Computed values

Within DFT (PBEsol), Ca2ZnPAs in Cmc21, No. 36 (remark: doubtful) is found to have an εs of 17.5.
Within DFT (PBEsol), Zn3AsBr2Cl in Pm, No. 6 (remark: doubtful) is found to have an εs of 8.7.
Within DFT (PBEsol), In4AlP5 in I-4m2, No. 119 (remark: doubtful) is found to have an εs of 13.3.
barium molybdate(VI) in Cmcm, No. 63 was studied in DFT (PBEsol), where its εs equals 7.4. As measured, BaMoO4 (I41/a) has a static permittivity of 9.3 (ceramic, microwave frequency).
K2NiF4-type rubidium tetrafluorozincate in I4/mmm, No. 139 was studied in DFT (PBEsol), where its εs equals 7.6.
Sr2PBr in I41/amd was studied in DFT (PBEsol) (remark: doubtful), where its εs equals 13.4.
diniobium pentoxide in C2/m, No. 12 was studied in SOGGA11 (remark: doubtful: it relaxed to a cell whose proportions differ from the given one's by over 8%), where its εs equals 49.6. In experiments on Nb2O5 (amorphous), the static permittivity is 40.
Within DFT (PBEsol), Mg2CdZnO4 in R-3m, No. 166 is found to have an εs of 16.3.
Within DFT (PBEsol), Ca2AuO2Br in R-3m, No. 166 (-1.5% isotropic strain within the (0001) plane) is found to have an εs of 9.1.
Sc4InN5 in I4/m, No. 87 was studied in DFT (PBEsol), where its εs equals 42.9.
orthorhombic lanthanum lutetium oxide (uniaxially strained by +1% along [100]) was studied in r2SCAN meta-GGA, where its εs equals 32.3. In the lab, unstrained LaLuO3 (perovskite, Pnma) shows a static permittivity of 22 (single crystal).
Within DFT (PBEsol), orthorhombic CZSiS (pressure: 10 GPa) is found to have an εs of 9.4.
Within DFT (PBEsol), strontium aluminum tantalate in Fm-3m, No. 225 (with the lattice vectors of Ba2AlTaO6) is found to have an εs of 39.8. Measurements on unstrained Sr2AlTaO6 (Fm-3m) find a static permittivity of 12.
Within SOGGA, Rb2CaMgAs2 in P-4m2, No. 115 (with the lattice vectors of Rb2CaMgSb2) (remark: doubtful) is found to have an εs of 17.0.
Within DFT (PBEsol), Rb3AlGa2O6 in C2/m, No. 12 is found to have an εs of 13.0.
LiCa2AgBr6 in R3, No. 146 was studied in r2SCAN meta-GGA, where its εs equals 8.6.
Within DFT (PBEsol), PbN3Cl in P21/m, No. 11 (uniaxially strained by +1.6% along [001]) is found to have an εs of 36.4.
magnesium selenide in P42/mnm, No. 136 ((100) in-plane biaxial strain of +1.6%, no out-of-plane cell relaxation) was studied in DFT (PBEsol), where its εs equals 7.2.
InAl3P3As in Pmm2, No. 25 was studied in DFT (PBEsol), where its εs equals 11.5.
Mg2AlGa3O8 in R-3m, No. 166 (under +4.5% shear between [11-20] and [1-100]) was studied in DFT (PBEsol), where its εs equals 9.8.
KAgF6 in R-3m was studied in r2SCAN meta-GGA, where its εs equals 5.3.
Within DFT (PBEsol), Ba4SeTe3 in Pmmm, No. 47 (pressure: 3 GPa) is found to have an εs of 12.7.
Within DFT (PBEsol), Ag2ZnGeS4 in Pc, No. 7 (with the lattice vectors of Ag2ZnSiS4) (remark: doubtful) is found to have an εs of 9.8.
Within DFT-LDA, CsCl-type potassium hydride (+2.4% isotropic strain within the (001) plane) is found to have an εs of 10.7.